Ru substituting for Co at the Σ11 (113)[1-10] symmetric tilt grain boundary in fluorite CoSi2, one solute atom per 0.94 nm² / RPBE (remark: not checked against measurements) / solute segregation energy to the energetically preferred site from a substitutional site in bulk CoSi2 (negative if bound) -1.22 eV
O-deficient, Gd-doped monoclinic HfO2 (P21/c), 6.25% of cation sites holding Gd and 1.56% of O sites empty for charge neutrality, stress-free, one quasi-random Hf30Gd2O63 cell / r2SCAN+rVV10 (remark: not checked against measurements) / polycrystalline bulk modulus in the Hill approximation 197 GPa / shear modulus (Voigt–Reuss–Hill average) 96 GPa
vacancy-compensated Al-doped Pca2₁ ZrO2, Al on 6.25% of cation sites and vacancies on 1.56% of O sites, clamped to the polar phase's (001) plane at -1% biaxial strain, in its own lowest orientation, one quasi-random Zr30Al2O63 cell / PBEsol (remark: not checked against measurements) / ΔE vs. polar Pca21 film 0.0 meV per formula unit
2×1-reconstructed Si(001), otherwise H-terminated, reaction CH3* + H* → CH4(g) (recombinative desorption) at the two atoms of one dimer (Si-CH3 and Ge-H), 2.36 nm² cell / rev-vdW-DF2//r2SCAN+rVV10 (remark: r2SCAN+rVV10 missed its lab check on barriers; a higher saddle may lie on the way; other bonds change too; the surface rearranged as it relaxed) / ΔE‡ 2.36 eV / reverse barrier from the adsorbed products 1.18 eV
first transition state in the aqueous cleavage of the Sn-O bond of Sn(OH)3-OIn(OH)2(H2O) (a cluster model of an oxide of In, Ga, Zn or Sn, such as IGZO or ITO) by F⁻, 3 further explicit waters, etchant at 1 mol/L, a path on which the metal first binds the new group; at this point: Sn-F forms / ωB97M-V/SMD//B3LYP-D4 / WBI(Sn–O_leaving) 0.40 / partial charge on the central Sn from IAO population analysis 1.95 e / IAO partial charge of the leaving oxygen atom -0.89 e / forming-bond Sn–F Wiberg index 0.09
Si + Ta system (two neutral atoms in free space), lowest electronic state found, spin-unrestricted / scalar-relativistic r2SCAN / ⟨S²⟩(R = 0.25 Å) 0.77 / ⟨S²⟩(R = 0.3 Å) 0.77 / ⟨S²⟩(R = 0.35 Å) 0.76 / ⟨S²⟩(R = 0.4 Å) 0.75 / ⟨S²⟩(R = 0.45 Å) 0.75 / ⟨S²⟩(R = 0.5 Å) 0.75
He + Y system (two neutral atoms in free space), lowest electronic state found, positive if the Y end is positive / scalar-relativistic r2SCAN / dipole moment μ at an interatomic distance of 0.07 Å 0.31 D / dipole moment μ at an interatomic distance of 0.1 Å 0.03 D / dipole moment μ at an interatomic distance of 0.125 Å -0.11 D / dipole moment μ at an interatomic distance of 0.15 Å 0.01 D / dipole moment μ at an interatomic distance of 0.2 Å -0.19 D / dipole moment μ at an interatomic distance of 0.25 Å -0.14 D
breaking of the Si-Ge bond in a cluster model of SiGe, Si(SiH3)2(OH)-GeH3, on reaction with OH⁻ in the aqueous phase, 3 further explicit waters, etchant at 1 mol/L, direct path with no adduct / ωB97M-V/SMD//B3LYP-D4 (remark: this method missed its lab check) / complexation free energy at 25 °C (reactant complex minus separated reactants) -17.0 kJ mol⁻¹ / ΔG(TS1) vs. separated reactants (Si-O forms, Si-Ge breaks, 25 °C) 39.5 kJ mol⁻¹ / relative Gibbs energy ΔG of the intermediate (bond cleaved, incoming group bound to the central atom, 25 °C, separated reactants as zero) -21.7 kJ mol⁻¹ / G(TS2) − G(separated reactants) for H transfer at 25 °C -2.8 kJ mol⁻¹ / G(product complex) − G(separated reactants) at 25 °C -82.4 kJ mol⁻¹
baddeleyite (ZrO2), H interstitial next to C incorporated on the O sublattice (H_i–C_O), charge 0, spin 1/2, on the O site with 3 Zr at a mean 2.09 Å, about C1 symmetry, nucleus: Zr with 6 O at 2.04 to 2.29 Å and 1 C at 2.33 Å, 2.33 Å from the atom with the most spin / HSE06 (remark: this charge is never the stable one) / f-orbital spin population in the atom's PAW sphere 0.001 electrons
(0001) face of ruthenium with 25% of its hcp hollows filled by oxygen in a 2×2 superstructure, C atom (in C7H9Ru; bonded to 3 H and C) of the adsorbed product of the step Ru(EtCp)2 → Ru(EtCp)* + EtCp*, coverage 0.99 per nm² / PBEsol ΔSCF on r2SCAN+rVV10 geometries (remark: its lab check passed, but had no case like this; the product may have lower forms) / C 1s core-electron binding energy (CEBE) from E_F on a scale anchored to one measured line 284.82 eV
4H-SiC, N incorporated on the C sublattice next to F incorporated on the C sublattice (N_C–F_C), 4H polytype, charge 0, on the C site with 4 Si at 1.89 Å and the C site with 4 Si at 1.88 to 1.90 Å, atom: N with 3 Si at 1.74 to 1.80 Å and 1 F at 2.25 Å, part of the defect / r2SCAN / ground-state q_Bader(N) -2.27 e
gaseous Cu(PH3), name: (phosphine)copper / ωB97X-D3(BJ) / ZPE 0.704 eV / lowest harmonic frequency 200 cm⁻¹ / highest harmonic vibrational frequency 2488 cm⁻¹
amorphous-phase InGaZnO4, O atom (bonded to 4 Zn; 3.64 Å from the defect) at interstitial H (charge +1; as a hydroxyl; nearest metals Zn at 2.3 Å, Zn at 2.5 Å, In at 2.5 Å, In at 2.6 Å and In at 2.8 Å) / HSE06 on r2SCAN geometries (remark: such values missed their lab check; a learned potential made the glass) / ¹⁷O quadrupole coupling C_Q (eQV_zz/h) -2.77 MHz
SiHBr3 on (131)-oriented C54 TiSi2 with a mixed Si/Ti terminating layer (crystal axes chosen so that a < b < c) / optB88-vdW//rev-vdW-DF2 (remark: the same calculation in rev-vdW-DF2 missed its lab check; some starts fell apart, so it may be short-lived) / adsorption energy ΔE_ads (exothermic negative) -1.29 eV / formation energy (gas-phase references: HBr, SiH4, H2) -3.65 eV
MoO(NH2)2⁻(g) → MoO(NH2)(g) + NH2⁻(g) / ωB97M-V//ωB97X-D3(BJ) (remark: not checked against measurements) / dissociation energy D_0 3.94 eV
interstitial H in amorphous In-Ga-Zn oxide (In:Ga:Zn = 1:1:4), Fermi level at the conduction band minimum, against ½H2 / r2SCAN (remark: a learned potential made the glass; not checked against measurements) / standard deviation over samples of the formation energy at the most stable site, charge +1 0.12 eV / standard deviation among samples of the energy of formation at the energetically most favourable site for charge -1, considering only hydridic H at charge -1 0.22 eV
the third transition state in the aqueous cleavage of the Ti-N bond of Ti(OH)3-NHTi(OH)3 (a cluster model of the oxidised surface of a nitride of Ti) by H2O2 (keeping its O-O bond), 3 further explicit waters, etchant at 1 mol/L, a path on which the metal first binds the new group; at this point: Ti-O forms and H transfer / ωB97M-V/SMD//B3LYP-D4 / WBI(Ti–N_leaving) 0.49 / partial charge on the central Ti from IAO population analysis 1.46 e / IAO partial charge of the leaving nitrogen atom -0.92 e / forming-bond Ti–O Wiberg index 0.43
fluorine-passivated α-Al2O3(0001) with 10.2 fluorine atoms per nm², reaction Al* + 3 F* + TMEDA(g) → Al vacancy + AlF3(TMEDA)(g) (TMEDA = tetramethylethylenediamine) at a top Al atom (originally bonded to 3 F and 3 O), in a rebuilt form of the surface, 1.37 nm² cell / ωB97M-V//r2SCAN+rVV10 (remark: not checked against measurements; the starting site has a lower form; the surface has many rebuilt forms, and lower ones may exist) / overall reaction energy per removed atom 2.34 eV
beta-Si3N4, N-site vacancy next to a Si-on-N antisite (V_N–Si_N), on the N site with 3 Si neighbours at a mean 1.73 Å and the N site with 3 Si neighbours at a mean 1.74 Å, net spin 1 μB at charge +1 and 0 μB at charge 0, in a metastable form at charge +1 / HSE06 (remark: such energies were too low in their lab check) / vertical emission energy for radiative electron capture at charge state +1 3.35 eV / Franck-Condon photoionization energy for electron release from charge 0 5.14 eV / classical (Franck-Condon) emission energy for radiative hole capture at charge 0 0.62 eV / vertical hole photoionization energy of the defect in charge state +1 2.42 eV
gaseous Rh(C4H6), name: (butadiene)rhodium / B2GP-PLYP-D3(BJ)//ωB97X-D3(BJ) (remark: not checked against measurements; spin-contaminated) / vertical electron affinity 0.28 eV
MoSi2 (space group I4/mmm), Sn interstitial (Sn_i) / RPBE on r2SCAN geometries (remark: not checked against measurements; may not be converged with the cell's size; a lower, disordered structure isn't counted; it pushes an atom of Si off its site) / solution energy of Sn relative to bulk Sn 7.17 eV
CaRu2P2 (space group I4/mmm), r2SCAN structure / PBEsol + Boltzmann transport with a constant mean free path (remark: not checked against measurements) / transverse ordinary magnetoresistance Δρ/ρ_0 (three-axis mean, B × mean free path = 100 T·nm) 0.38 % / transverse ordinary magnetoresistance Δρ/ρ_0 (three-axis mean, B × mean free path = 1000 T·nm) 15 % / longitudinal orbital magnetoresistance Δρ/ρ at Bℓ = 100 T nm, averaged over three axes 0.14 % / longitudinal orbital magnetoresistance Δρ/ρ at Bℓ = 1000 T nm, averaged over three axes 6.1 %
self-trapped holes (a peroxide at charge +2) in amorphous In-Zn oxide (In:Zn = 1:1), on atoms within a few Å of an O site at the top of the valence band, originally bonded to Zn at 1.90 Å, Zn at 1.92 Å, In at 2.13 Å / HSE06 (relaxed in HSE06) (remark: a learned potential made the glass; not checked against measurements, and a related check on crystals missed; one site in one model; includes a lasting rearrangement of the glass) / (2+/0) transition level below the conduction band 1.26 eV / (2+/1+) double donor level below the conduction band 0.93 eV / (2+/0) transition level above the valence band 0.75 eV / (2+/1+) double donor level above the valence band 1.08 eV
amorphous Ta2O5 film surface with an areal OH density of 4.7/nm², reaction O-H* + Ru(tmm)(CO)3 → O-Ru(CO)3(tmm·H)* (Ru(tmm)(CO)3 = tricarbonyl(trimethylenemethane)ruthenium) at a full inhibitor layer of trimethoxy(propyl)silane (bound by Si(nPr)(OMe)3 + H* → SiC5H13O2* + CH4O; 1.6 per nm²), less one molecule per cell,, 1.27 nm² cell / r2SCAN+rVV10 (remark: one patch of a glass that a learned potential made; the slab has a lower form) / partial charge of the reacting O atom at the transition state from Bader analysis -1.23 e / partial charge of the reacting H atom at the transition state from Bader analysis 0.58 e / partial charge of the reacting Ru atom at the transition state from Bader analysis 0.93 e / partial charge of the reacting C atom at the transition state from Bader analysis -0.15 e
Al_Hf in the W(110)/a-HfO2/W(110) stack with 6.2 excess O per nm², 9.3 Å from the electrode's outer plane at interface 2, in the amorphous HfO2, at a site bonded to 7 O, 8.8×10¹³ per cm² / HSE06 (remark: one site in one model) / defect charge state q at the Fermi level of the electrode -1 e / Bader electron transfer from the defect to the electrode -0.38 / Al–O bond length, the shortest bond of the Al atom 1.77 Å / Q_Bader(Al) 2.56 e
Al3Sc (space group Pm-3m), unsupported (100) film with a thickness of 0.61 nm, made, 3 atomic layers, both faces Al-terminated, 300 K, current along [010], by projection on atomic spheres / r2SCAN / fraction of the ballistic conductance carried by layer 1 from the top (Al) 21.6 % / fraction of the ballistic conductance carried by layer 2 from the top (Al/Sc) 56.9 %
tetragonal (P42/nmc) Hf0.5Zr0.5O2 with Ge on 25% of the cation sites, stress-free, one quasi-random Hf12Zr12Ge8O64 cell / r2SCAN (remark: the same calculation in r2SCAN+rVV10 missed its lab check; the tetragonal cell is distorted, and is tetragonal only on average; the cell is held, and may deform if free) / mean static dielectric constant at fixed strain 26.6 / minimum principal value of the static relative permittivity tensor at fixed strain 16.9 / middle principal static relative permittivity at fixed strain 28.8 / largest eigenvalue of the static dielectric tensor at fixed strain 34.1
bare Mo(110), reaction TiCl2* → TiCl* + Cl* (further dissociation; following TiCl4 → TiCl3* + Cl* and then TiCl3* → TiCl2* + Cl*; the grafted Ti is bonded to four Mo of the surface), 1.12 nm² cell / r2SCAN+rVV10 (remark: not checked against measurements) / ΔE‡ (from the start of the path) 0.42 eV / E_a,rev 0.00 eV
(Al, Ta) co-doped rutile TiO2 with 1 Al and 1 Ta on Ti sites in 8 formula units, lowest arrangement found, (101) film clamped to the lattice of MoO2, space group P1, the ideal rutile cell's axes / LDA (remark: not checked against measurements; for one orientation of the dopants) / lattice parameter a 4.587 Å / cell parameter along the b axis 4.814 Å / c-axis lattice constant 2.900 Å / volume per f.u. 31.98 Å3 / maximum deviation of the cell angles from 90° 2.9 °
clean TiN(100), reaction Hacac → acac* + H* (by O-H scission, with the H going to the surface's N; Hacac = acetylacetone (enol)), 1.16 nm² cell, gas at 10 Pa / transition-state theory on optB88-vdW//r2SCAN+rVV10 (remark: r2SCAN+rVV10 missed its lab check on sticking probabilities; a structure isn't fully relaxed; the product can fall back, so it assumes a further step that takes 1 s) / log10 of the net turnover frequency in s⁻¹ at 150 °C, neglecting competing reactions -4.4 / log10 of the net turnover frequency in s⁻¹ at 250 °C, neglecting competing reactions -3.3 / log10 of the net turnover frequency in s⁻¹ at 350 °C, neglecting competing reactions -3.1 / log10 of the net turnover frequency in s⁻¹ at 450 °C, neglecting competing reactions -4.4
electron-impact ion-pair formation from gas-phase Ir(PF3)3 yielding Ir(PF3)2⁺ and PF3⁻ / r2SCAN-D4//ωB97X-D3(BJ) (remark: not checked against measurements) / thermochemical threshold E_th(0 K) 9.79 eV
the reaction SiH3OH* → SiH2OH* + H* on W(110) / rev-vdW-DF2 (remark: it probably has a faster way to split) / breaking Si-H bond distance at the TS 1.95 Å / abs(ν_imag) at the TS, rigid slab 383 cm⁻¹ / net adsorbate charge at the transition state from Bader analysis -0.69 e / ZPE correction to the forward barrier -0.04 eV